Computed values

Within optB88-vdW, CuAg3TiTe4 (I222) (remark: doubtful: it includes the strain energy of another functional's geometry) is found to have an enthalpy of mixing ΔH_mix from the I-42m end members Cu4TiTe4 and Ag4TiTe4 of -13.49 meV/atom.